trigonal Sc3Sb2S [P-3m1] by mBEEF → electronic DOS in a window of about ±0.4 eV centered on the Fermi energy 0.351 states/eV per atom
B2 AlSc [Pm-3m] by DFT-r2SCAN → electronic DOS in a window of about ±0.4 eV centered on the Fermi energy 0.460 states/eV per atom, modulus of rigidity (Hill average) 47.85 GPa, isotropic Young's modulus in the Voigt–Reuss–Hill (VRH) scheme 120.2 GPa, C11 101.5 GPa, C12 72.46 GPa, C44 100.2 GPa
hexagonal InNbTaC [P-6m2], Zr dopant on a Ta site, 1 in 8 by r2SCAN+D3(BJ)+SOC → electronic DOS in a window of about ±0.4 eV centered on the Fermi energy 0.393 states/eV per atom
CsCl-type InRh [Pm-3m], Mn dopant on a Rh site, 1 in 16 by DFT-HSE06 → electronic DOS in a window of about ±0.4 eV centered on the Fermi energy 0.269 states/eV per atom